Calculated properties

| crystal | space group | system | functional | volume [Å³/atom] |
|---|---|---|---|---|
| trigonal Cd1 Mg1 Te2 | P3m1 | - | DFT-r2SCAN | 34.5 |
| tetragonal Cd2 Hf1 O6 Zr1 | P4/mmm | - | MACE-MPA-0 (machine-learned potential) | 14.0 |
| monoclinic Ir2 Ni1 Pt1 Si4 | Pm | -2% biaxial strain parallel to (001) | DFT-PBEsol | 13.6 |
| cubic Mg1 Se8 Y4 Zn1 | F-43m | under 2 GPa pressure | DFT-PBE | 27.0 |